BH2N(C(CH3)(NCH3))(CH3) adsorbed at the (10-11) facet of Ru
functional: detailed balance with unit sticking on optB88-vdW//rev-vdW-DF2
remark: the same calculation in rev-vdW-DF2 missed its lab check on binding energies
base-10 logarithm of the desorption rate constant in s⁻¹ at 200 °C: -17.9
base-10 logarithm of the desorption rate constant in s⁻¹ at 300 °C: -11.2
base-10 logarithm of the desorption rate constant in s⁻¹ at 400 °C: -6.5

MoOBr/Mo(321)
functional: detailed balance with unit sticking on r2SCAN+rVV10//rev-vdW-DF2
remark: the same calculation in rev-vdW-DF2 missed its lab check on binding energies; some starts fell apart, so it may be short-lived
base-10 logarithm of the desorption rate constant in s⁻¹ at 200 °C: -56.7
base-10 logarithm of the desorption rate constant in s⁻¹ at 300 °C: -43.6
base-10 logarithm of the desorption rate constant in s⁻¹ at 400 °C: -34.4